Compound  Symmetry  Case  Theory  Remark  Result
Bi₂ZrO₅  Cmc2₁  -  r2SCAN  -  E_f -2.09 eV/atom
Ba₅SrZn₂  I4/mmm  -  HSE06  -  bulk elastic modulus 13 GPa
CsZn₄BiAs₂  P4/mmm  at 1 GPa  mBEEF  -  volume 24.7 A^3/atom
Si₂Ge₃C  Imm2  -0.5% biaxial strain in the (001) plane  HSE06  doubtful  theoretical band gap 0.25 eV